* Ra3Tl2O5Cl2 in I4/mmm, No. 139: r2SCAN N(EF) 0.071 per eV per atom
* Pt2Cu2Zn7 in Imm2: r2SCAN N(EF) 0.27 per eV per atom
* Fe8WZr3 in R3m, No. 160: r2SCAN N(EF) 0.60 per eV per atom
* Rh6Y2P in Fm-3m, No. 225: r2SCAN N(EF) 0.87 per eV per atom
* Ce4Sb3 in I-43d, No. 220: r2SCAN+rVV10 N(EF) 0.45 per eV per atom
* Ga2Ni4Y3 in C2/m, No. 12: r2SCAN N(EF) 0.59 per eV per atom
* RuZr6N in P-1, No. 2: r2SCAN N(EF) 0.55 per eV per atom
* Cr8NiCu3S16 in R3m, No. 160: r2SCAN N(EF) 0.36 per eV per atom